DFT results

r2SCAN+rVV10 gives a neutral Mn vacancy (V_Mn) (site 2 of 3) in Mn₃WO₆ (No. 146) (40-atom host supercell, chemical potentials taken from the elemental phases) (remark: doubtful: it includes the strain energy of another functional's geometry) a defect formation enthalpy ΔHf of 2.55 eV.
rSCAN predicts that SrLa3Al8 (P3m1) has an electronic density of states near the Fermi level (within about 0.4 eV) of 0.572 states/eV per atom.